Simulation summary

r2SCAN gives TaPd5Zn4 in P4/mmm, tetragonal an energy of formation of -0.53 eV per atom. r2SCAN gives Fe4RuIr3 in I4/mmm, tetragonal an energy of formation of -0.16 eV per atom.